Computed values

Q: What does HSE give for Fr6H2BrF3 in Cm (remark: doubtful: the cell and its end members may not have kept one structure)?
A: The mixing enthalpy with respect to P-3m1 Fr3HF2 and P-3m1 Fr3HBr2 is 27.47 meV/atom.

Q: What does GGA-PBEsol give for monoclinic Fr6H2Br3F in Cm, No. 8?
A: The mixing enthalpy with respect to P-3m1 Fr3HF2 and P-3m1 Fr3HBr2 is 21.06 meV/atom.